| formula | space group | system | method | near-Fermi-level density of states (DOS, window half-width ≈ 0.2 eV) [states/eV per atom] | strain energy per atom [meV per atom] | half-trace of the in-plane stress tensor (compression negative) [GPa] |
|---|---|---|---|---|---|---|
| PtPdSi2 | P21/m | -3% biaxial strain in the (100) plane, other dimensions held | r²SCAN | 0.228 | 38.22 | -14.65 |